First-principles data

[r²SCAN] baddeleyite-type HfO2, Ba–H defect pair (Ba_Hf–H_i) (remark: the host may rearrange around Ba_Hf–H_i(+1)): metastable transition level above valence band (+1/0) = 0.55 eV